{"formula": "PbSnI6", "sg": "P-3m1, trigonal", "xc": "GLLB-SC", "calculated GLLB-SC band gap [eV]": 2.21}